Calculations on the (001) rock-salt aluminium nitride surface (film thickness 6.1 Å) with DFT-PBEsol yield an ionization potential (IP) of 4.94 eV. In the lab, AlN (P63mc) shows an ionisation energy of 9.5 eV (air-exposed epitaxial film, unchanged after sputter and anneal, synchrotron ARUPS).
With SevenNet-l3i5 (machine-learned potential), we obtain for Li2NbBiO6 in R-3 a bulk modulus K of 121 GPa.
With MACE-MPA-0 (machine-learned potential), we obtain for TiSiN2O in Cc a Hill shear modulus of 32.39 GPa, a Young's modulus (Voigt–Reuss–Hill average) of 85.30 GPa, a Poisson's ratio (Voigt–Reuss–Hill average) of 0.317, a polycrystalline longitudinal sound velocity of 6.601 km/s, a shear sound speed (polycrystalline) of 3.418 km/s and an elastic-constant Debye temperature T_D of 468.5 K.
Calculations on Ga4Al2As5N in Pm with DFT-r2SCAN yield a unit-cell parameter a of 6.697 angstrom, a b-axis length of 3.859 angstrom and a unit-cell edge length c of 9.430 angstrom.
Calculations on Li2MgTl in Fm-3m with rSCAN (remark: doubtful) yield a density of electronic states g(E) within roughly 0.4 eV on either side of the Fermi level of 0.291 states/eV per atom.
Calculations on Ni2GeSi in Pmc2_1 with DFT-PBEsol yield a density of electronic states g(E) within roughly 0.2 eV on either side of the Fermi level of 0.282 states/eV per atom.
With DFT-PBEsol, we obtain for a (100) slab of magnesium metasilicate (MgSiO3) in C2/m (film thickness 15.5 Å) a ⟨d_NN⟩ of 1.774 angstrom, a separation of the film's two opposite outermost atomic planes of 14.41 angstrom and a minimum nearest-neighbour distance of 1.622 angstrom.
Calculations on a nanosheet of MgSnI4Br2 with DFT-HSE06 yield an electron affinity of 5.22 eV.
Calculations on V_Ba[0] in BaPtP in P2_13 (24-atom cell, chemical potentials of the pure elements) with DFT-r2SCAN yield a defect formation energy of 2.89 eV.
Calculations on ScVSi2 in Pmn2_1 with rSCAN (remark: doubtful: it includes the strain energy of another functional's geometry) yield a heat of formation of -0.63 eV atom⁻¹.
With PET-OMat-S (machine-learned potential), we obtain for Rh2CoNiTiAl3 in Amm2 an elastic-constant Debye temperature T_D of 369.8 K.
With DFT-PBE, we obtain for a (010) slab of disilicon dinitride oxide (Si2N2O) in Cmc2_1 (film thickness 8.3 Å) a ⟨d_NN⟩ of 1.654 angstrom, a separation of the film's two opposite outermost atomic planes of 7.002 angstrom and a minimum nearest-neighbour distance of 1.613 angstrom.
Calculations on the (001) surface of AuGa in Pnma (9.4 Å film) with DFT-r2SCAN yield a ⟨d_NN⟩ of 2.623 angstrom, a separation of the film's two opposite outermost atomic planes of 8.555 angstrom and a minimum nearest-neighbour distance of 2.590 angstrom.
With DFT-PBE, we obtain for scandium orthoaluminate (ScAlO3) in R3c a direction-averaged hole mass m_h (harmonic mean) of 1.119 m0, a Hill shear modulus of 99.23 GPa, a Young's modulus (Voigt–Reuss–Hill average) of 251.8 GPa, an elastic stiffness constant C11 of 368.1 GPa and an elastic stiffness constant C12 of 167.9 GPa. In the lab, ScAlO3 (perovskite, Pnma) shows a shear modulus of 140 GPa (isotropic aggregate).
Calculations on Li2HfO3 in C2/m with MACE-MPA-0 (machine-learned potential) yield a heat of formation of -2.95 eV atom⁻¹. As measured, Li2HfO3 (monoclinic, C2/c) has a formation enthalpy of -1774 kJ/mol (298 K).
With optB88-vdW, we obtain for a nanosheet of CdI2-type cobalt(IV) oxide (1-layer slab) a calculated VBM–CBM gap of 0.00 eV.